With DD-PBE0 on HSE06 geometries, we obtain for the Mg–Mg complex (Mg_In–Mg_In) in bixbyite In2O3 (charge -1, spin 1/2, on the In site with 6 O at a mean 2.18 Å and the In site with 6 O at a mean 2.19 Å, about C1 symmetry, nucleus: In with 6 O at 2.12 to 2.27 Å, 2.27 Å from the atom with the most spin) (remark: this charge is never the stable one) a NQCC of ¹¹⁵In of 170 MHz and an atomic spin population (Voronoi partitioning) of -0.006 electrons. Calculations on the Zn–Li complex (Zn_Ga–Li_Zn) in GaInO4Zn (No. 10) (Ga and Zn ordered in rows, charge -1, spin 1/2, about C1 symmetry, nucleus: In with 6 O at 2.14 to 2.25 Å, 3.11 Å from the atom with the most spin) with DD-PBE0 on HSE06 geometries yield a NQCC of ¹¹⁵In of 193 MHz and an atomic spin population (Voronoi partitioning) of -0.002 electrons. Calculations on the Li–In complex (Li_Ga–In_Ga) in beta-Ga2O3 (No. 12) (charge -1, spin 1/2, on the Ga site with 4 O at a mean 1.84 Å and the Ga site with 6 O at a mean 2.00 Å, about C1 symmetry, nucleus: In with 6 O at 2.06 to 2.21 Å, part of the defect, 2.17 Å from the atom with the most spin) with DD-PBE0 on HSE06 geometries yield a NQCC of ¹¹⁵In of 167 MHz and an atomic spin population (Voronoi partitioning) of -0.004 electrons.